r²SCAN run on Nb2CrFe2Ru (space group C2/m) (remark: doubtful: it includes the strain energy of another functional's geometry) finished: formation energy referenced to the R-3m phases of Nb2CrFe3 and Nb2CrRu3 = -79.21 meV per atom